Cl6HITc (space group P1, no. 1) by r2SCAN+rVV10 -> atomic volume 27.6 Å^3/atom
AsCaZr (space group P4/nmm, no. 129) by r2SCAN -> atomic volume 23.4 Å^3/atom
As6Ca4Rh7 (space group Im-3m, no. 229) by r2SCAN -> atomic volume 17.1 Å^3/atom
FeHfMnNb (space group F-43m, no. 216) by r2SCAN -> atomic volume 14.8 Å^3/atom
C12H16Cl2O2 (space group P21/c, no. 14) by r2SCAN+rVV10 -> atomic volume 9.4 Å^3/atom
N3Y2Zr (space group I4/mmm, no. 139) by r2SCAN -> atomic volume 13.7 Å^3/atom
Fe3NiZr2 (space group P63/mmc, no. 194) by r2SCAN -> atomic volume 14.6 Å^3/atom
BaGa2Y (space group P4/mmm, no. 123) by r2SCAN -> atomic volume 27.8 Å^3/atom
Na3PaI6Br2 (space group C2/m) by r2SCAN+rVV10 -> atomic volume 38.6 Å^3/atom
Au15Sb2Sr2 (space group R-3m, no. 166) by r2SCAN -> atomic volume 20.7 Å^3/atom
Br6NaScV (space group P-31c, no. 163) by r2SCAN+U+rVV10 -> atomic volume 27.9 Å^3/atom
C7H8FNO2S (space group P21/c, no. 14) by r2SCAN+rVV10 -> atomic volume 9.8 Å^3/atom
CsGdO2 (space group R-3m, no. 166) by r2SCAN -> atomic volume 19.1 Å^3/atom
RbKGeSeS2 (space group C2/m) by r2SCAN+rVV10 -> atomic volume 30.1 Å^3/atom
LiMnS5Y2 (space group Cmc21, no. 36) by r2SCAN -> atomic volume 19.4 Å^3/atom
Mg2HfRh3 (space group P-3m1) by r2SCAN -> atomic volume 15.5 Å^3/atom
YNiCuIn (space group F-43m) by r2SCAN -> atomic volume 17.4 Å^3/atom
NiO6Sr2Zr (space group Fm-3m, no. 225) by r2SCAN+U -> atomic volume 12.1 Å^3/atom
KPS4Yb (space group Pnma, no. 62) by r2SCAN+rVV10 -> atomic volume 24.0 Å^3/atom
Fe8Ir (space group I4/mmm, no. 139) by r2SCAN -> atomic volume 12.2 Å^3/atom
CsHgPd2 (space group R-3m, no. 166) by r2SCAN -> atomic volume 29.9 Å^3/atom
InK2O12Pu3 (space group C2, no. 5) by r2SCAN -> atomic volume 18.2 Å^3/atom
ordered Zr0.5Ti0.5Al (space group P4/mmm, no. 123) by r2SCAN -> atomic volume 17.6 Å^3/atom
GeO12Pb2Se4 (space group P21/c, no. 14) by r2SCAN -> atomic volume 14.7 Å^3/atom
Cs3F9Mn2Sr (space group P-3m1, no. 164) by r2SCAN+U -> atomic volume 17.8 Å^3/atom
Ca2CuNi (space group Amm2, no. 38) by r2SCAN -> atomic volume 22.5 Å^3/atom
Ti3Ir2Pt (space group Cmmm) by r2SCAN -> atomic volume 15.0 Å^3/atom
C7H5FO2 (space group P21/c) by r2SCAN+rVV10 -> atomic volume 9.8 Å^3/atom
ScZr2TiO (space group P4/mmm) by r2SCAN -> atomic volume 17.8 Å^3/atom
AgCsPS3 (space group C2/m, no. 12) by r2SCAN+rVV10 -> atomic volume 27.3 Å^3/atom
Al6HfW (space group P4/mmm, no. 123) by r2SCAN -> atomic volume 15.8 Å^3/atom
YOAt (space group P4/nmm) by r2SCAN+rVV10 -> atomic volume 24.8 Å^3/atom